DFT results

When interstitial oxygen at the basal 90° Shockley partial with an silicon core in silicon carbide (P6$_{3}$mc) (4H polytype, Burgers vector 1/3⟨1-100⟩, line along ⟨11-20⟩, glide plane (0001), core structure: glide set, with the double-period reconstruction, one defect per 12.3 Å of line) is calculated with r2SCAN, the nearest-neighbor distance of O in bulk, q = 0 is 1.41 Å, the net charge on the oxygen atom from Löwdin population analysis, for the bulk defect with total charge 0 is -0.57 e and the ΔV$_{rel}$ (bulk, q = 0) is 10.0 Å^3. We ran r2SCAN on oxygen on the antimony sublattice at the Al-core 30° Shockley partial dislocation in aluminum antimonide (F$\bar{4}$3m) (Burgers vector 1/6⟨112⟩, line along ⟨110⟩, glide plane (111), core structure: glide set, with its core atoms paired along the line, one defect per 17.5 Å of line) and found that its nearest-neighbor distance of O in bulk, q = -1 is 1.87 Å and its net charge on the oxygen atom from Löwdin population analysis, for the bulk defect with total charge -1 is -0.82 e.